PET-MAD-S 1.6+D3(BJ) (machine-learned potential) run on Sn₄S₇Se (No. 156), ε_biax = +1.2% in the (0001) plane finished: energy relative to the unstrained cell = 3.304 meV/atom, mean in-plane stress, positive in tension = 1.860 GPa
PET-OMat-S (machine-learned potential) run on gadolinium titanium germanide (GdTiGe) (No. 139), ε_biax = -1% in the (001) plane finished: energy relative to the unstrained cell = 1.864 meV/atom, mean in-plane stress, positive in tension = -1.398 GPa
GGA-PBE run on InGa2AlO6 (R3), -1.5% uniaxial strain along [1-100] finished: energy relative to the unstrained cell = 1.928 meV/atom, uniaxial stress, positive in tension = -3.770 GPa
GGA-PBEsol run on Ga2Al2GeO8 (C2/m), +1% uniaxial strain along [001] finished: energy relative to the unstrained cell = 0.792 meV/atom, uniaxial stress, positive in tension = 2.571 GPa
PET-MAD-S 1.6+D3(BJ) (machine-learned potential) run on scandium aluminum nitride (Sc₂AlN₃) (No. 12), uniaxially strained by -4.5% along [100], zero transverse strain finished: energy relative to the unstrained cell = 34.03 meV/atom, uniaxial stress, positive in tension = -24.56 GPa
PET-OMAD-S (machine-learned potential) run on spinel MgGa₂O₄ (No. 227), ε_biax = +1% in the (001) plane finished: energy relative to the unstrained cell = 1.248 meV/atom, mean in-plane stress, positive in tension = 1.895 GPa
MEAM (force field) run on FeCoNi intermetallic (No. 44), ε_biax = +1% in the (001) plane finished: energy relative to the unstrained cell = 2.176 meV/atom, mean in-plane stress, positive in tension = 3.039 GPa
MACE-MPA-0 (machine-learned potential) run on barium lead zirconium oxide (BaPbZr₂O₆) (No. 107), [100] axis strained uniaxially by +1% finished: energy relative to the unstrained cell = 0.860 meV/atom, uniaxial stress, positive in tension = 1.801 GPa